Computed values

Q: What does r2SCAN+rVV10 with HSE06 band edges give for a F dopant on a S site (FS) in orthorhombic SnHfS<sub>3</sub> [Pnma, orthorhombic] (Wyckoff site 4c, atomic coordinates 0.17, 0.25, 0.49)?
A: The (1+/0) CTL above the VBM is 1.65 eV and the (1+/0) CTL below the CBM is 0.02 eV.

Task: estimate the r2SCAN with HSE06 band edges result for a N dopant on a Se site (NSe) in monoclinic Sn<sub>3</sub>Zn<sub>3</sub>Cu<sub>6</sub>Se<sub>4</sub>S<sub>8</sub> [Cm, monoclinic] (crystallographic site 2a located at 0.22, 0, 0.42).
Answer: (0/1-) CTL above the VBM 0.05 eV and (0/1-) CTL below the CBM 0.88 eV